{"formula": "Ni7Ir3", "sg": "#12", "xc": "r2SCAN", "volume [Å³ per atom]": 11.8}
{"formula": "TbYSb2", "sg": "#166", "xc": "r²SCAN+rVV10", "volume [Å³ per atom]": 29.6}